Computed values

## (11$\bar{2}$0)-oriented rhombohedral InBP$_2$ surface in #160, thickness t = 3.7 Å
vdW-DF-cx results
surface energy: 0.4 J m-2

## (11$\bar{2}$0)-oriented hexagonal HfNbC$_2$ surface in #187, thickness t = 9.6 Å
LDA results
remark: doubtful: it includes the strain energy of another functional's geometry
surface energy: 3.9 J m-2

## (10$\bar{1}$0)-oriented 1T-NiTe$_2$ surface, thickness t = 10.0 Å
PBE results
surface energy: 0.4 J m-2

## brizziite (NaSbO$_3$), (10$\bar{1}$1)-oriented surface, thickness t = 4.5 Å
PBE results
surface energy: 0.8 J m-2

## (101)-oriented tetragonal CdIn$_2$Se$_4$ surface in #121, thickness t = 10.6 Å
PBEsol results
remark: doubtful: it includes the strain energy of another functional's geometry
surface energy: 0.5 J m-2

## (110)-oriented zinc-blende ZnTe surface, thickness t = 8.6 Å
PBEsol results
surface energy: 0.3 J m-2
lab value: surface energy = 0.56 J/m² ((110) face, fracture energy, fracture experiments)

## (11$\bar{2}$0)-oriented hexagonal ordered Sc$_{0.5}$Al$_{0.5}$N surface in #187, thickness t = 7.0 Å
SCAN results
remark: doubtful: it includes the strain energy of another functional's geometry
surface energy: 1.5 J m-2

## (11$\bar{2}$0)-oriented trigonal MgSiAs$_2$ surface in #156, thickness t = 6.0 Å
PET-OMat-S (machine-learned potential) results
surface energy: 0.3 J m-2

## Pd4S in P-421c, (001) surface, 8.3 Å film
r2SCAN results
remark: doubtful: it includes the strain energy of another functional's geometry
surface energy: 1.4 J m-2

## (100)-oriented tetragonal ordered Si$_{1.5}$Ge$_{0.5}$C surface in #119, thickness t = 4.9 Å
PBE+D3(BJ) results
remark: doubtful: it includes the strain energy of another functional's geometry
surface energy: 1.7 J m-2

## (10$\bar{1}$0)-oriented hexagonal LiBaBi surface in #189, thickness t = 21.8 Å
PBE results
surface energy: 0.5 J m-2

## (11$\bar{2}$0)-oriented trigonal NiAgIn$_3$ surface in #156, thickness t = 4.6 Å
MACE-MPA-0 (machine-learned potential) results
surface energy: 0.6 J m-2

## (100)-oriented monoclinic TaAsP surface in #12, thickness t = 4.0 Å
PBEsol results
surface energy: 1.3 J m-2

## (110)-oriented tetragonal ZrAlC$_2$ surface in #123, thickness t = 4.6 Å
PBEsol results
surface energy: 1.2 J m-2

## (11$\bar{2}$0)-oriented rhombohedral InBNSb surface in #160, thickness t = 9.0 Å
r2SCAN results
surface energy: 0.5 J m-2

## (010)-oriented orthorhombic ordered Mg$_{0.25}$Zn$_{0.75}$O surface in #38, thickness t = 11.7 Å
PBEsol results
surface energy: 2.8 J m-2

## (11$\bar{2}$0)-oriented trigonal WMo$_2$ surface in #164, thickness t = 11.2 Å
PET-OMAD-S (machine-learned potential) results
surface energy: 3.2 J m-2

## (001)-oriented monoclinic MgSiO$_3$ surface in #12, thickness t = 16.7 Å
SevenNet-0+D3(BJ) (machine-learned potential) results
surface energy: 1.8 J m-2

## zinc-blende CdS in F-43m, (110) surface, 16.8 Å film
Stillinger-Weber (force field) results
surface energy: 0.9 J m-2

## zinc-blende GaP in F-43m, (110) surface, 7.8 Å film
MS2 results
remark: doubtful: it includes the strain energy of another functional's geometry
surface energy: 0.9 J m-2
lab value: surface energy = 1.5 J/m² (single crystal, (110) face, indentation bend fracture)

## (001)-oriented tetragonal TaNb$_2$C$_3$ surface in #139, thickness t = 6.7 Å
PBEsol results
surface energy: 1.8 J m-2

## (11$\bar{2}$0)-oriented rhombohedral ordered ZnSe$_{0.4}$Te$_{0.6}$ surface in #160, thickness t = 6.3 Å
PBE results
remark: doubtful: it includes the strain energy of another functional's geometry
surface energy: 0.2 J m-2

## (11$\bar{2}$0)-oriented trigonal ordered ZnS$_{0.5}$Se$_{0.5}$ surface in #156, thickness t = 5.9 Å
PBEsol+D3(BJ) results
remark: doubtful: it includes the strain energy of another functional's geometry
surface energy: 0.8 J m-2

## (11$\bar{2}$0)-oriented rhombohedral NiAl surface in #166, thickness t = 6.8 Å
r2SCAN results
surface energy: 1.9 J m-2

## (001)-oriented cubic Co surface in #225, thickness t = 5.2 Å
PBEsol results
surface energy: 3.0 J m-2
lab value: Co (Fm-3m): mean surface energy = 2.282 J/m² (high temperature, near melting point)

## (11$\bar{2}$0)-oriented rhombohedral ordered In$_{0.5}$Ga$_{0.5}$P$_{0.5}$As$_{0.5}$ surface in #160, thickness t = 4.1 Å
PBE results
surface energy: 0.4 J m-2

## (100)-oriented tetragonal BaSrRuO$_4$ surface in #107, thickness t = 7.8 Å
PBEsol results
surface energy: 1.0 J m-2

## (100)-oriented monoclinic ordered Hf$_{0.5}$Ti$_{0.5}$Ge$_{0.5}$Si$_{1.5}$ surface in #5, thickness t = 6.4 Å
PET-OMat-S (machine-learned potential) results
surface energy: 1.5 J m-2

## (010)-oriented orthorhombic Ta$_2$O$_5$ surface in #65, thickness t = 19.3 Å
PBEsol results
remark: doubtful: it includes the strain energy of another functional's geometry
surface energy: 0.7 J m-2

## Ga2AlP3 in Imm2, (010) surface, 5.8 Å film
LDA results
remark: doubtful: it includes the strain energy of another functional's geometry
surface energy: 1.0 J m-2

## (100)-oriented tetragonal LaAuSb$_2$ surface in #129, thickness t = 8.8 Å
PBEsol results
remark: doubtful: it includes the strain energy of another functional's geometry
surface energy: 1.0 J m-2

## (0001)-oriented trigonal Au$_2$Cu surface in #164, thickness t = 6.6 Å
LDA results
remark: doubtful: it includes the strain energy of another functional's geometry
surface energy: 1.0 J m-2